| formula | case | method | remark | result |
|---|---|---|---|---|
| β-Si3N4(0001) with 6.0 NH2 and 6.0 NH per nm² | N atom (in C12H29N3Ta; bonded to C and Ta) of the adsorbed product of the step N-H* + Ta(NtBu)(NEt2)3 → N-Ta(NtBu)(NEt2)2* + HNEt2, coverage 0.67 per nm² | HSE06 ΔSCF on r²SCAN+rVV10 geometries | its lab check passed, but had no case like this; the product may have lower forms | core-level N 1s binding energy (from the vacuum level of the adsorbate-free surface, calibrated to one measured line) 400.83 eV; core-level N 1s binding-energy shift (relative to the substrate's own line) 0.39 eV |
| bare wurtzite ZnO(10-10) | N atom (in FN; bonded to F, and to O of the surface) of reacted NF3 (split into FN (on O) and 2 × F (on Zn)), coverage 0.75 per nm² | r²SCAN ΔSCF on r²SCAN+rVV10 geometries | its lab check passed, but had no case like this; other products may be lower; less sure, as electrons probably drifted into a level that the hole pulls down; functionals disagree widely | core-level N 1s binding energy (from the vacuum level of the adsorbate-free surface, calibrated to one measured line) 407.80 eV |